[PET-OMat-S+D3(BJ) (machine-learned potential)] B2GaAl2N5 in I-4m2: elastic constant C44 = 177.7 GPa, Poisson's ratio (Hill average) = 0.232, Vickers hardness (empirical estimate) = 24.01 GPa, longitudinal speed of sound in a polycrystal = 10.50 km/s, transverse speed of sound in a polycrystal = 6.200 km/s, elastic Debye temperature = 996.4 K
[HSE06] KCuH3 in P63/mmc (remark: doubtful: the run may have ended in a false, metastable or unconverged electronic or spin state): density of states within about 0.2 eV of the Fermi level = 0.150 states/eV per atom, shear modulus (Hill average) = 17.24 GPa, Young's modulus (Hill average) = 42.83 GPa, elastic constant C11 = 42.99 GPa, elastic constant C12 = 13.89 GPa, elastic constant C13 = 2.53 GPa
[PET-OMat-S (machine-learned potential)] Al4CoCuRh2 in R-3m, No. 166: formation energy = -0.7 eV per atom
[HSE06] Cu2FeGaO4 in P-6m2, No. 187: net magnetic moment = 0.6 μB per atom
[r2SCAN] Co3Ni2PdPt2 in Pmmm, No. 47, +2.4% uniaxial strain along [001]: net magnetic moment = 1.1 μB per atom
[LDA] C16H8Te3 in P212121, No. 19 (remark: doubtful): hole mass (harmonic mean over directions) = 2.031 m_e
[PET-OMAD-S+D3(BJ) (machine-learned potential)] Ag2HgGeSSe3 in Cm: volume = 24 Å³ per atom
[LDA] AlC3Cr2Ta2 in P63/mmc, No. 194, +1% biaxial strain in the (0001) plane: density of states within about 0.4 eV of the Fermi level = 0.564 states/eV per atom, spin polarisation near the Fermi level = 5.50 %, largest spin moment on one atom = 0.526 μB
[PBEsol] rubidium lead trichloride in R-3c, No. 167, on the lattice of RbPbBr3: theoretical band gap = 2.5 eV
[BEEF-vdW] Os3Pd4 in C2/m: density of states within about 0.2 eV of the Fermi level = 1.103 states/eV per atom
[LDA] O5TaW in C2/c, No. 15 (remark: doubtful: it includes the strain energy of another functional's geometry): formation energy = -2.7 eV per atom
[PBEsol] Co9Fe2Pd in P3m1, No. 156, +2% uniaxial strain along [0001], other dimensions held: mean distance to the nearest neighbour = 2.460 Å, shortest distance from Pd to its first shell of neighbours = 2.499 Å, longest distance from Pd to its first shell of neighbours = 2.696 Å
[r2SCAN] Ba2MnO6U in Fm-3m, No. 225: largest spin moment on one atom = 4.381 μB
[MACE-MPA-0 (machine-learned potential)] SnTi7 in I4/mmm, No. 139 (remark: without LO-TO splitting): highest zone-center phonon frequency = 233 cm⁻¹
[LDA] C6H4F4Cl2N2 in P-1, No. 2 (remark: doubtful): mean electron effective mass = 5.46 electron masses
[HSE06+D3] Bi2CdS4 in R-3m, No. 166: volume = 24 Å³ per atom